Simulation summary

## hydroxylated α-quartz SiO2(0001) (9.7 geminal silanols/nm²), etch step (*O)SiF3 + MeOH(g) → *OH + SiF3(OCH3)(g) (MeOH breaking the last Si-O back bond; once the site has reacted with 1 HF), simulation cell of 1.44 nm²
transition-state theory on HSE06-D3(BJ)//r2SCAN+rVV10 results
remark: r2SCAN+rVV10 missed its lab check on barriers
log10 of the reaction rate per free site in s⁻¹ from the gas phase at 1 Torr and 25 °C: -10.3
log10 of the reaction rate per free site in s⁻¹ from the gas phase at 1 Torr and 250 °C: -5.7
log10 of the reaction rate per free site in s⁻¹ from the gas phase at 1 Torr and 600 °C: -3.0
log10 of the forward rate constant (s⁻¹) at 25 °C, starting from the adsorbed reactant: -5.5
log10 of the forward rate constant (s⁻¹) at 250 °C, starting from the adsorbed reactant: 2.7
log10 of the forward rate constant (s⁻¹) at 600 °C, starting from the adsorbed reactant: 7.2